Simulation summary

crystal; symmetry; system; functional; remark; result
thermal atomic layer deposition of ruthenium on Ru(101̄1) from ruthenium acetylacetonate (Ru(acac)3) and H₂; -; doses: 10 Pa for 2 s then 100 Pa for 10 s, with 5 s purges, acac: acetylacetonate; a mean-field microkinetic model on optB88-vdW//rev-vdW-DF2 (worse than guessing on published processes); "this model missed its lab check; the precursor already loosens a ligand as it lands; the model has no sink for the precursor's carbon, so any that stays limits growth; no growth of Ru, with solid C favoured; that may be false, as this functional puts deposition too far uphill"; "net Ru growth per cycle (100 °C) 0.00 atoms/nm²; net Ru growth per cycle (300 °C) 0.051 atoms/nm²"
Al(N(CH3)2)2(Me-amd) adsorbed on Al-terminated Ni2Al3(10-11); -; Me-amd: N,N'-dimethylacetamidinate; r²SCAN+rVV10//rev-vdW-DF2; the same calculation in rev-vdW-DF2 missed its lab check on binding energies; "harmonic free energy of adsorption at 10 Pa (200 °C) -1.55 eV; harmonic free energy of adsorption at 10 Pa (300 °C) -1.16 eV; harmonic free energy of adsorption at 10 Pa (400 °C) -0.78 eV"
amorphous In-Ga-Zn oxide (In:Ga:Zn = 2:3:1); -; O atom (bonded to 3 In and 1 Ga at 2.13 to 2.16 Å), defect-free, quenched sample 6; DFT (r2SCAN); "such values missed their lab check; a learned potential made the glass"; "quadrupole coupling C_Q of ¹⁷O 2.27 MHz; field-gradient asymmetry η 0.81"
non-crystalline Ga-Zn oxide of metal composition Ga:Zn = 1:1; -; "O atom (bonded to 2 Ga and 1 Zn; 3.47 Å from the defect) at interstitial H (charge -1; as H on metal; nearest metals Zn at 1.6 Å, Ga at 1.8 Å, Zn at 2.4 Å, Ga at 3.0 Å and Zn at 3.1 Å)"; DFT (r2SCAN); "not checked against measurements; a learned potential made the glass; usually not the lowest form at this charge; without the cell's charged background, about 0.2 eV higher per unit of positive charge; with the core hole its sign may differ"; "initial-state O 1s binding-energy shift (relative to its element's mean in the defect-free film) 0.16 eV; initial-state O 1s binding-energy shift (relative to the same atom without the defect) -0.01 eV"
SiH₂I adsorbed on a Ni/Si-terminated NiSi(111) slab already carrying 0.6 iPr-dad per nm²; -; 1.54 nm² cell, iPr-dad: 1,4-diisopropyl-1,4-diazabutadiene; rev-vdW-DF2; this method missed its lab check on clean surfaces; formation energy (against SiH4(g), HI(g) and H2(g)) -1.91 eV
theta-aluminium oxide; -; silicon-on-aluminum substitution, Al site, CN = 4 (O), d_avg = 1.77 Å, M = 0 μB (q = +1), 1 μB (q = 0); hybrid DFT (HSE06); one charge is never the lowest (negative U); "transition level above valence band (+1/0) 6.26 eV; transition level below conduction band (+1/0) 0.32 eV"
(Zn, Ti)-codoped w-GaN with Zn on 16.7% and Ti on 16.7% of cation sites; -; (0001)-oriented film at 0% epitaxial strain, biaxial, one Ga₃₂Zn₈Ti₈N₄₈ special quasirandom structure, uniform switching through the hexagonal layered (h-BN-type) phase; DFT (r2SCAN); "the same calculation in r2SCAN+rVV10 missed its lab check; real films switch at far lower fields"; "intrinsic coercive field from the path's steepest slope (forward) 32.4 MV/cm; intrinsic coercive field from the path's steepest slope (backward) 32.0 MV/cm"
bare β-Mo2N(001); -; ordered monolayer of the phosphonic acid C18H39O3P (R-PO(OH)2 → RPO3H* + ½ H2, R = octadecyl), 3.69 molecules per nm², 2 per cell; rev-vdW-DF2; "not checked against measurements; r2SCAN+rVV10's magnetism here may be an artefact; the uncoated surface has a lower, rebuilt form; protons moved, so the layer isn't quite the equation's product"; "reaction energy per molecule (from the uncoated surface and the gas, negative if favourable) -4.58 eV; reaction energy per area (from the uncoated surface and the gas, negative if favourable) -16.9 eV/nm²"
SiO2 on Si0.75Ge0.25(110) strained to Si; -; Si dangling bond (backed by three Si, a centre of the Pb family) with added OH near the interface, 0.8 Å into the Si0.75Ge0.25 from interface 2; DFT (r2SCAN); "one site in one model; the site was built around H, so may be tight; a lower structure may be missing; not checked against measurements"; "passivation reaction energy (negative if exothermic) exchanging atoms with O2 molecules and H2 molecules (Fermi level at mid-gap of Si0.75Ge0.25) -3.94 eV; passivation reaction energy (negative if exothermic) from H2O, releasing 1/2 H2 (Fermi level at mid-gap of Si0.75Ge0.25) -1.46 eV"
4H-carborundum; P6₃mc; chlorine-nitrogen pair (Cl_C–Nᵢ), 4H polytype, charge -1, spin 1/2, on the hexagonal site of C, about Cs symmetry, nucleus: C with 4 Si at 1.86 to 1.90 Å, 2.91 Å from the atom with the most spin, mean of 2 alike; hybrid DFT (HSE06); -; "isotropic ¹³C hyperfine coupling a 20.0 MHz; axial ¹³C hyperfine coupling b (A∥ = a + 2b) 1.63 MHz; net spin on the atom (in its Voronoi cell) 0.029 electrons; net s spin on the atom (in its PAW sphere) 0.003 electrons; net p spin on the atom (in its PAW sphere) 0.004 electrons"
decomposition of Si₂Cl₆* to SiCl₂SiCl₃* + Cl* over silicon-terminated NiSi₂(111) with preadsorbed nickel (15.6 atoms/nm²); -; surface cell area 1.15 nm²; harmonic transition-state theory on rev-vdW-DF2; "this method missed its lab check on clean surfaces' barriers; the saddle is mainly another motion than the bond's breaking; may be too fast, as any rise to the separated fragments isn't counted"; "log10 of the forward rate constant in s⁻¹ (200 °C) 10.9; log10 of the forward rate constant in s⁻¹ (300 °C) 11.1; log10 of the forward rate constant in s⁻¹ (400 °C) 11.3; log10 of the reaction probability per collision from the gas (300 °C) 0.0"
Ge monovacancy in the vicinity of the Si₀.₅Ge₀.₅(001)/SiO₂ interface with Si₀.₅Ge₀.₅ epitaxially strained to Si; -; Si₀.₅Ge₀.₅ side of interface 2, d = 9.1 Å, NN = 2 Ge + 2 Si; hybrid DFT (HSE06); "one site in one model; this method missed its lab check"; isotropic Si-29 hyperfine coupling of the atom with the most spin (charge state -3) -370.0 MHz
bare RuAl(110); -; ordered monolayer of the amine C18H39N (R-NH2 → RNH2*, R = octadecyl), 3.19 molecules per nm², 2 per cell; rev-vdW-DF2; "this kind of calculation missed its lab check; r2SCAN+rVV10's magnetism here may be an artefact"; monolayer thickness (from the uncoated surface's top atom to the molecules', not counting H) 14.6 Å
interstitial Cl in amorphous In-Ga-Zn-O with an In:Ga:Zn atomic ratio of 3:1:1; -; where at net charge -1 it sits as a chloride ion forming 2.52 Å, 2.56 Å and 2.71 Å Cl–In bonds, electron chemical potential at the CBM, referred to (1/2)Cl₂; DD-PBE0; "a learned potential made the glass; not checked against measurements; one site in one model; includes a lasting rearrangement of the glass"; formation energy (charge -1) -1.07 eV
monoclinic HfO2; P21/c; Al on Hf's site next to interstitial Cu, in its lowest form at each charge; hybrid DFT (HSE06); not checked against measurements; "transition level above valence band (+1/0) 2.86 eV; pressure coefficient of the transition level's height above the valence band (+1/0) 2 meV/GPa; pressure coefficient of the transition level's depth below the conduction band (+1/0) -2 meV/GPa"
gas-phase ligand exchange Rh(Me-amd)(CO)2 + SiH2Cl2 → RhCl(CO)2 + SiH2ClN(C(CH3)(NCH3))(CH3); -; Me-amd: N,N'-dimethylacetamidinate; transition-state theory with Eckart tunneling on PW6B95-D3(BJ)//ωB97X-D3(BJ); "not checked against measurements; a lower saddle may exist"; "log10 of the rate constant in cm³ molecule⁻¹ s⁻¹ (100 °C, high-pressure limit) -20.1; log10 of the rate constant in cm³ molecule⁻¹ s⁻¹ (200 °C, high-pressure limit) -19.3; log10 of the rate constant in cm³ molecule⁻¹ s⁻¹ (300 °C, high-pressure limit) -18.7; log10 of the rate constant in cm³ molecule⁻¹ s⁻¹ (400 °C, high-pressure limit) -18.3"